{"formula": "TiFe4Al8", "sg": "#139", "xc": "DFT (r2SCAN)", "colour CIELAB (L*)": 74, "colour CIELAB (a*)": 0.00, "colour CIELAB (b*)": 2, "colour CIELAB (C*)": 2}
{"formula": "SrLaIn", "sg": "#194", "xc": "DFT (r2SCAN)", "colour CIELAB (L*)": 79, "colour CIELAB (a*)": 0.00, "colour CIELAB (b*)": 7, "colour CIELAB (C*)": 7}
{"formula": "Mg4Pd3Ag", "sg": "R-3m", "xc": "DFT (r2SCAN)", "colour CIELAB (L*)": 86, "colour CIELAB (a*)": 7, "colour CIELAB (b*)": 17, "colour CIELAB (C*)": 18}
{"formula": "CaZn10In", "sg": "#47", "xc": "DFT (r2SCAN)", "colour CIELAB (L*)": 89, "colour CIELAB (a*)": 2, "colour CIELAB (b*)": -1, "colour CIELAB (C*)": 2}